First-principles data

orthorhombic Ag2BaSb2 (Cmme, #67), Sr(Ba) center, 1 in 6 / hybrid DFT (HSE06) / D(E) averaged from about 0.4 eV below to about 0.4 eV above EF 0.240 states/eV per atom
cubic nickel germanate (Ni2GeO4) (Fd-3m, #227), P(O) center, 1 in 32 / DFT (LDA) (remark: doubtful: it includes the strain energy of another functional's geometry) / substitution energy 4.20 eV
tetragonal Ba2Ca2PBiO (I4mm, #107), Rb(Ba) center (6-fold site), 1 in 10 / DFT (r2SCAN) / a 4.774 Å / c 17.69 Å / average nearest-neighbor distance at the 6-coordinate dopant site 3.561 Å / ΔV/V (per-atom volumes) 0.287 %
hexagonal HfBe2 (P6/mmm, #191), N(i)^0 center, 36-atom cell, Hf-rich / DFT (r2SCAN) / E_form -2.20 eV